Q: What does PBEsol (partly with r²SCAN force constants) + T-matrix and Boltzmann transport give for Ge on C's site in 4H-SiC (P63mc) (4H polytype, hexagonal (h) C site, charge +1, 1 unpaired electron, no free-carrier scattering, averaged over directions) (remark: the same calculation in r2SCAN missed its lab check on dopants that give free carriers; the defect's scattering is probably a little low; leaves out scattering by the defect's spin or reorientation; rough, as its electronic state depends on the k-points; sensitive to a small gap between the defect's levels)?
A: The phonon thermal conductivity at room temperature and a defect density of 1 × 10¹⁷ cm⁻³ is 420 W m⁻¹ K⁻¹, the 300 K lattice thermal conductivity at a defect density of 1E18 cm-3 is 389 W m⁻¹ K⁻¹, the lattice thermal conductivity (LTC) with 1 × 10^19 defects/cm^3 at room temperature is 286 W m⁻¹ K⁻¹ and the lattice thermal conductivity at room temperature for a defect concentration of 1 × 10²⁰ cm⁻³ is 142 W m⁻¹ K⁻¹.